Calculated properties

Formula  System  Functional  Remark  Result
Pca2_1 ZrO2 (101) slab in vacuum (8 cation layers)  polarization along c, HCl adsorbed on both sides, 3 per side per 37 Å² surface cell  LDA on r2SCAN+rVV10 geometries  not checked against measurements; includes the effect of the field from its faces' net charge; it may have no barrier to the lower form; only metastable  surface excess energy per unit area relative to the parent crystal and gaseous HCl at 0 K, averaged over both sides -0.253 J/m^2; E_rel w.r.t. monoclinic P21/c bulk and HCl(g) at 0 K -33.1 meV per cation; E_ads per HCl on the clean slab (negative if exothermic) -1.756 eV
a free-standing (011) film of 8 cation layers cut from polar orthorhombic (Pca21) Hf0.5Zr0.5O2  polar axis c, Hf and Zr in alternate planes, at -1.5% biaxial strain, bare, faces named by its polarization as cut  LDA on r2SCAN+rVV10 geometries  not checked against measurements; the film left that phase as it relaxed, and what it became depends on the search  surface excess energy per unit area, averaged over both sides and referenced to the equally strained crystal 1.494 J/m^2; energy relative to the unstrained bulk monoclinic (P21/c) phase 464.1 meV per cation; vacuum level step across the film (positive-polarization side minus negative-polarization side) 0.00 eV
Pca2_1 HfO2 (011) slab in vacuum (6 cation layers)  polar c axis, bare surfaces  LDA on r2SCAN+rVV10 geometries  not checked against measurements; includes the effect of the field from its faces' net charge; it may have no barrier to the lower form; only metastable  surface excess energy per unit area relative to the parent crystal, averaged over both sides 2.090 J/m^2; relative energy ΔE referenced to monoclinic P21/c bulk 856.2 meV per cation